Crystal & Space group & Case & Method & Result \\
\hline
Sc2SnSe & R-3m & - & AM05 & E_form -1.10 eV atom⁻¹ \\
BeCd3S4 & P-43m & - & PET-OMat-S (machine-learned potential) & κ_l,avg (300 K) 7.012 W/(m K); direction-averaged lattice contribution to the thermal conductivity at room temperature with every element isotopically pure 7.252 W/(m K) \\
MgIn₂S₂Te₂ & C2 & - & DFT (PBEsol) & Debye temperature (elastic) 187.0 K \\
Ti3RuAl2 & P4/mmm & - & hybrid DFT (HSE06) & calculated bandgap energy 0.00 eV \\
zinc-blende MgSe & - & +3% biaxial strain in the (001) plane & DFT (r2SCAN) & strain-induced change in total energy 6.286 meV atom⁻¹; average in-plane stress (tensile positive) 1.228 GPa \\
Ge₄RuP₄ & P1 & +3% biaxial strain in the (001) plane & hybrid DFT (HSE06) & volume 18.8 Å3/atom \\
K₂InBiI₆ & R3 & - & DFT (LDA) & volume 43.0 Å3/atom \\
Pt₂B & P6₃/mmc & +2.25% biaxial strain in the (0001) plane & PET-OMat-S (machine-learned potential) & volume 13.3 Å3/atom \\